TiMoPd in P4/nmm was studied in HSE06 hybrid DFT, where its calculated band gap equals 0.00 eV.
Within HSE06 hybrid DFT, ScLa in P-6m2 is found to have a calculated band gap of 0.00 eV.